Simulation summary

Q: What does r2SCAN meta-GGA give for tetragonal VWRu(100) [P4/nmm] (6.1 Å film)?
A: The work function is 4.09 eV.